DFT results

formula & space group & functional & remark & energy of mixing from CeO2 and SnO2 in the Fm-3m structure [meV/atom] \\
\hline
CeSnO4 & P4/mmm & r²SCAN+rVV10 & - & 126.1 \\
Ce3SnO8 & Pm-3m, #221 & HSE06 & doubtful: the cell and its end members may not have kept one structure & 89.35 \\
CeSn3O8 & Pm-3m, #221 & MACE-MPA-0 (machine-learned potential) & doubtful: the cell and its end members may not have kept one structure & 79.27 \\